Calculated properties

Compound & Symmetry & System & Theory & Remark & Result & lab value \\
\hline
CNbTi & #156 & ε$_{biax}$ = -1% in the (0001) plane & DFT (PBE) & - & density of states within about 0.2 eV of the Fermi level 0.983 states/eV per atom; mean Fermi velocity 2.547 10⁵ m/s; energy relative to the unstrained cell 3.682 meV/atom; mean in-plane stress, positive in tension -4.449 GPa & - \\
Al$_{5}$Co$_{2}$PtRu$_{2}$ & #99 & - & DFT (PBE) & - & density of states within about 0.2 eV of the Fermi level 0.422 states/eV per atom; spin polarisation near the Fermi level 4.58 %; largest spin moment on one atom 0.363 μB & - \\
orthorhombic platinum monogermanide & - & - & DFT-LDA & - & density of states within about 0.2 eV of the Fermi level 0.243 states/eV per atom & - \\
C$_{3}$GePb$_{3}$Sn & #156 & at 6 GPa & DFT (PBEsol) & - & density of states within about 0.2 eV of the Fermi level 0.199 states/eV per atom & - \\
MgO$_{4}$Sn$_{3}$ & #8 & at the lattice parameters of MgZn$_{3}$O$_{4}$ & DFT (PBE) & - & density of states within about 0.2 eV of the Fermi level 0.086 states/eV per atom & - \\
B2 NbRu & Pm-3m & - & DFT (PBE) & - & density of states within about 0.2 eV of the Fermi level 1.617 states/eV per atom; mean Fermi velocity 3.282 10⁵ m/s & - \\
SrN$_{2}$ (strontium diazenide) & #139 & at the lattice parameters of CaN$_{2}$ & DFT (PBEsol) & - & density of states within about 0.2 eV of the Fermi level 0.409 states/eV per atom; mean Fermi velocity 6.275 10⁵ m/s & - \\
cubic Laves phase V$_{2}$Zr & - & - & WC & - & density of states within about 0.2 eV of the Fermi level 1.853 states/eV per atom & - \\
CHfNNb & #160 & ε$_{biax}$ = +4.5% in the (0001) plane & DFT (PBEsol) & - & density of states within about 0.2 eV of the Fermi level 0.362 states/eV per atom; mean Fermi velocity 6.501 10⁵ m/s; energy relative to the unstrained cell 72.06 meV/atom; mean in-plane stress, positive in tension 21.82 GPa & - \\
C$_{5}$Nb$_{2}$Ta$_{3}$ & #160 & - & revPBE & - & density of states within about 0.2 eV of the Fermi level 0.455 states/eV per atom & - \\
tetragonal CoLa$_{2}$O$_{4}$ & #139 & - & DFT (PBE) & - & density of states within about 0.2 eV of the Fermi level 0.389 states/eV per atom; spin polarisation near the Fermi level -64.24 %; largest spin moment on one atom 1.453 μB & CoLa2O4 (phase not stated): ordered moment 2.9 μB (single crystal, for Co, same in both magnetic phases, not corrected for zero-point reduction, neutron diffraction) \\
YLaSb2Te2 & P4mm & - & r2SCAN meta-GGA & doubtful & density of states within about 0.2 eV of the Fermi level 0.121 states/eV per atom & - \\
NbO$_{6}$Sr$_{2}$Ti & #123 & ε$_{biax}$ = -3% in the (001) plane & r2SCAN meta-GGA & - & density of states within about 0.2 eV of the Fermi level 0.205 states/eV per atom; energy relative to the unstrained cell 31.73 meV/atom; mean in-plane stress, positive in tension -14.50 GPa & - \\
Ge$_{2}$NbTi & #65 & ε$_{biax}$ = -1.5% in the (001) plane & LAK & - & density of states within about 0.2 eV of the Fermi level 0.467 states/eV per atom; mean Fermi velocity 4.495 10⁵ m/s; energy relative to the unstrained cell 4.178 meV/atom; mean in-plane stress, positive in tension -2.752 GPa & - \\
HfN$_{4}$Ti$_{3}$ & #65 & +2% (001) biaxial strain, out-of-plane dimension fixed & LDA (VWN) & - & density of states within about 0.2 eV of the Fermi level 0.449 states/eV per atom & - \\
PtSeTe & - & two-dimensional structure, +0.5% in-plane biaxial strain & DFT-LDA & - & density of states within about 0.2 eV of the Fermi level 0.309 states/eV per atom & - \\
S$_{6}$Sn$_{2}$Ta & #164 & - & DFT-LDA & - & density of states within about 0.2 eV of the Fermi level 0.264 states/eV per atom & - \\
Hf4ZrN5 & R-3m & at 3 GPa & DFT (PBE) & - & density of states within about 0.2 eV of the Fermi level 0.299 states/eV per atom & - \\
CGe$_{3}$ & #115 & -2% uniaxial strain parallel to [100] & GFN1-xTB (tight binding) & - & density of states within about 0.2 eV of the Fermi level 0.074 states/eV per atom; energy relative to the unstrained cell 3.105 meV/atom; uniaxial stress, positive in tension -2.688 GPa & - \\
RuMoN2 & R-3m & - & PBE+SOC & - & density of states within about 0.2 eV of the Fermi level 0.719 states/eV per atom; mean Fermi velocity 4.374 10⁵ m/s & - \\
delta-WN & P-6m2 & -0.8% uniaxial strain along [1-100] & DFT-LDA & - & density of states within about 0.2 eV of the Fermi level 0.481 states/eV per atom; mean Fermi velocity 7.409 10⁵ m/s; energy relative to the unstrained cell 1.161 meV/atom; uniaxial stress, positive in tension -4.724 GPa & - \\
MnNi$_{2}$Zn & #47 & [010], [100] shear strain component = +1.5% & DFT (PBE) & - & density of states within about 0.2 eV of the Fermi level 0.444 states/eV per atom; mean Fermi velocity 4.498 10⁵ m/s; spin polarisation near the Fermi level 4.73 %; largest spin moment on one atom 3.311 μB; energy relative to the unstrained cell 0.987 meV/atom; shear stress 1.741 GPa & - \\
AgSSbSe & #160 & at the lattice parameters of AgAuSSe & LAK & - & density of states within about 0.2 eV of the Fermi level 0.345 states/eV per atom; mean Fermi velocity 3.551 10⁵ m/s & - \\
CoMnSn & #194 & - & SCAN & - & density of states within about 0.2 eV of the Fermi level 0.410 states/eV per atom; spin polarisation near the Fermi level -14.36 %; largest spin moment on one atom 3.602 μB & - \\